DFT results

With r²SCAN+rVV10, we obtain for rock-salt LuTe (Fm$\bar{3}$m, No. 225) a spectral reflectance R(λ) at 450 nm of 11 %, a spectral reflectance R(λ) at 550 nm of 40 %, a spectral reflectance R(λ) at 633 nm of 52 % and a spectral reflectance R(λ) at 650 nm of 54 %.
Calculations on ScPu2Cl6 (C2/m) with r²SCAN+rVV10 yield a D(E$_F$) with spin-orbit interaction of 0.63 per eV per atom.
With r²SCAN, we obtain for orthorhombic TiO$_2$ (Pnma, No. 62) a shear modulus of 23.3 GPa, a Young's modulus of elasticity of 54.0 GPa, a Poisson's ratio of 0.16, a crystallographic density D$_x$ of 2.69 g/cm^3, a bulk modulus (K) of 15.0 GPa and an elastic anisotropy (universal index) of 6.7. As measured, TiO2 (phase not stated) has a shear modulus of 115 GPa and a Young's modulus of 285 GPa (ceramic). As measured, TiO2 (rutile, P42/mnm) has a Poisson's ratio of 0.28, a density of 4.25 g/cm³ and a bulk modulus of 215.5 GPa (adiabatic, ultrasonic).
With HSE, we obtain for monoclinic AgCuO$_2$ (C2/m, No. 12) a calculated band gap E$_g$ of 0.89 eV.
With r²SCAN, we obtain for Ti2Pd8P (Immm) a shortest Pd–P bond length of 2.26 angstrom, a d$_{NN}$(Pd–Pd) of 2.68 angstrom and a shortest Ti–Pd bond length of 2.72 angstrom.
With r²SCAN, we obtain for tetragonal HfPd$_5$Si (P4/mmm, No. 123) a spectral reflectance R(λ) at 450 nm of 62 %, a spectral reflectance R(λ) at 550 nm of 58 %, a spectral reflectance R(λ) at 633 nm of 56 % and a spectral reflectance R(λ) at 650 nm of 55 %.
Calculations on orthorhombic LiSrBi (Pnma, No. 62) with r²SCAN+rVV10 shifted to the HSE06 gap yield a calculated optical absorption onset relative to E$_g$ of 0.45 eV, a lowest photon energy with direct absorption coefficient α$_{dir}$ ≥ 10 μm⁻¹ of 2.10 eV, a direct optical absorption coefficient α at λ = 589 nm of 10 per μm and an ideal solar conversion efficiency of a 0.5 micron thick PV cell without phonon-assisted absorption of 21.4 %.
With r²SCAN, we obtain for tetragonal YMgRh$_4$Ga$_2$ (P4/mmm, No. 123) an absorption cross section per unit volume of a small sphere in water from 400 to 700 nm of 14 μm²/μm³ and an absorption cross section per unit volume of a small sphere in water from 700 to 1350 nm of 5.4 μm²/μm³.